First-principles data

amorphous SiO2 with 4.1×10¹⁴ OH/cm², HfCl4 adsorbed on a full inhibitor layer of benzoic acid (bound by PhCOOH + OH* → C7H5O2* + H2O; 3.4 per nm²), surface cell area 1.45 nm² | transition-state theory on HSE06-D3(BJ)//r2SCAN+rVV10 (remark: not checked against measurements; one patch of a glass that a learned potential made; the slab has a lower form; with estimated vibrations) | activation energy for molecular desorption from the Arrhenius equation at 250 °C: 1.06 eV | log10[k_des,mol (s⁻¹)] at 150 °C: 5.3 | log10[k_des,mol (s⁻¹)] at 250 °C: 7.8 | log10[k_des,mol (s⁻¹)] at 350 °C: 9.4
bare Mo(110), Mo(CO)6 adsorbed on a full inhibitor layer of benzenethiol (bound by PhSH → C6H5S* + ½ H2; 2.0 per nm²), less one molecule per cell,, 1.54 nm² cell | transition-state theory on optB88-vdW//r2SCAN+rVV10 (remark: not checked against measurements; the adsorbed molecule has taken so much charge that it has all but reacted; with estimated vibrations) | activation energy for molecular desorption from the Arrhenius equation at 250 °C: 4.62 eV | log10[k_des,mol (s⁻¹)] at 150 °C: -34.6 | log10[k_des,mol (s⁻¹)] at 250 °C: -24.0 | log10[k_des,mol (s⁻¹)] at 350 °C: -16.9
clean c-TaN(100), distorted, MoCl5 adsorbed on a full inhibitor layer of (dimethylamino)trimethylsilane (bound by SiMe3(NMe2) → SiC5H14N* + ½ H2; 1.9 per nm²), less one molecule per cell,, surface cell area 1.54 nm² | transition-state theory on r2SCAN+rVV10 (remark: not checked against measurements; its electronic state is in doubt; the ideal slab's distortion is peculiar to this cell; with estimated vibrations) | activation energy for molecular desorption from the Arrhenius equation at 400 °C: 7.64 eV | log10 of the frequency factor for molecular desorption in s⁻¹ at 400 °C: 19.6 | log10[k_des,mol (s⁻¹)] at 250 °C: -54.1 | log10[k_des,mol (s⁻¹)] at 400 °C: -37.6 | log10[k_des,mol (s⁻¹)] at 550 °C: -27.2
clean W(110), WOCl4 adsorbed on a full inhibitor layer of aniline (bound by aniline → C6H6N* + ½ H2; 2.7 per nm²), surface cell area 1.48 nm² | transition-state theory on rev-vdW-DF2//r2SCAN+rVV10 (remark: not checked against measurements; each molecule is taken to wait as the bound ion; the adsorbed precursor is ionized, so this holds only at about one per cell; with estimated vibrations) | activation energy for molecular desorption from the Arrhenius equation at 400 °C: 1.50 eV | log10[k_des,mol (s⁻¹)] at 250 °C: 2.3 | log10[k_des,mol (s⁻¹)] at 400 °C: 5.5 | log10[k_des,mol (s⁻¹)] at 550 °C: 7.5
bare TiN(100) slab, Mo(CO)6 adsorbed on a full inhibitor layer of pyrrole (bound by pyrrole → C4H4N* + ½ H2; 3.9 per nm²), surface cell area 1.78 nm² | transition-state theory on optB88-vdW//r2SCAN+rVV10 (remark: not checked against measurements; the inhibitors move aside, over an unknown barrier; with estimated vibrations) | activation energy for molecular desorption from the Arrhenius equation at 250 °C: 0.71 eV | log10[k_des,mol (s⁻¹)] at 150 °C: 10.4 | log10[k_des,mol (s⁻¹)] at 250 °C: 12.0
amorphous HfO2 with 6.7×10¹⁴ OH/cm², MoCl5 adsorbed on a full inhibitor layer of acetylacetone (enol) (bound by Hacac + OH* → C5H7O2* + H2O; 3.3 per nm²), surface cell area 1.19 nm² | transition-state theory on r2SCAN+rVV10 (remark: not checked against measurements; an electron may have moved between the precursor and the surface; one patch of a glass that a learned potential made; the adsorbed precursor is ionized, so this holds only at about one per cell; with estimated vibrations) | activation energy for molecular desorption from the Arrhenius equation at 400 °C: 0.82 eV | log10 of the frequency factor for molecular desorption in s⁻¹ at 400 °C: 16.4 | log10[k_des,mol (s⁻¹)] at 250 °C: 8.4 | log10[k_des,mol (s⁻¹)] at 400 °C: 10.2 | log10[k_des,mol (s⁻¹)] at 550 °C: 11.3
amorphous Si3N4 with 4.3 NH2 and 4.3 NH per nm², tetrakis(dimethylamido)hafnium adsorbed on a full inhibitor layer of phenol (bound by phenol → C6H5O* + H*; 1.7 per nm²), less one molecule per cell,, 1.16 nm² cell | transition-state theory on r2SCAN+rVV10 (remark: not checked against measurements; one patch of a glass that a learned potential made; the slab has a lower form; with estimated vibrations) | activation energy for molecular desorption from the Arrhenius equation at 250 °C: 1.12 eV | log10 of the frequency factor for molecular desorption in s⁻¹ at 250 °C: 22.9 | log10[k_des,mol (s⁻¹)] at 150 °C: 9.6 | log10[k_des,mol (s⁻¹)] at 250 °C: 12.1
bare Ru(0001), dimethylbis(methylcyclopentadienyl)hafnium adsorbed on a full inhibitor layer of butanethiol (bound by BuSH → C4H9S* + ½ H2; 5.7 per nm²), less one molecule per cell,, 1.57 nm² cell | transition-state theory on optB88-vdW//r2SCAN+rVV10 (remark: not checked against measurements; with estimated vibrations) | activation energy for molecular desorption from the Arrhenius equation at 250 °C: 0.83 eV | log10[k_des,mol (s⁻¹)] at 150 °C: 8.4 | log10[k_des,mol (s⁻¹)] at 250 °C: 10.4 | log10[k_des,mol (s⁻¹)] at 350 °C: 11.6
amorphous Al2O3 with 7.2×10¹⁴ OH/cm², MoO2Cl2 adsorbed on a full inhibitor layer of trimethoxy(phenyl)silane (bound by SiPh(OMe)3 + H* → SiC8H11O2* + CH4O; 1.8 per nm²), surface cell area 1.11 nm² | transition-state theory on r2SCAN+rVV10 (remark: not checked against measurements; one patch of a glass that a learned potential made; the slab has a lower form; with estimated vibrations) | activation energy for molecular desorption from the Arrhenius equation at 400 °C: 0.81 eV | log10 of the frequency factor for molecular desorption in s⁻¹ at 400 °C: 18.5 | log10[k_des,mol (s⁻¹)] at 250 °C: 10.7 | log10[k_des,mol (s⁻¹)] at 400 °C: 12.4
clean Cu(100), tricarbonyl(trimethylenemethane)ruthenium adsorbed, surface cell area 1.01 nm² | transition-state theory on optB88-vdW//r2SCAN+rVV10 (remark: not checked against measurements; the adsorbed molecule has a nearly broken bond) | activation energy for molecular desorption from the Arrhenius equation at 250 °C: 1.37 eV | log10[k_des,mol (s⁻¹)] at 150 °C: 1.0 | log10[k_des,mol (s⁻¹)] at 250 °C: 4.2 | log10[k_des,mol (s⁻¹)] at 350 °C: 6.3 | log10[k_des,mol (s⁻¹)] at 450 °C: 7.8
bare TiC(100) slab, tetrakis(dimethylamido)hafnium adsorbed, surface cell area 1.21 nm² | transition-state theory on r2SCAN+rVV10 (remark: not checked against measurements) | activation energy for molecular desorption from the Arrhenius equation at 250 °C: 2.53 eV | log10 of the frequency factor for molecular desorption in s⁻¹ at 250 °C: 23.7 | log10[k_des,mol (s⁻¹)] at 150 °C: -6.4 | log10[k_des,mol (s⁻¹)] at 250 °C: -0.6 | log10[k_des,mol (s⁻¹)] at 350 °C: 3.3 | log10[k_des,mol (s⁻¹)] at 450 °C: 6.1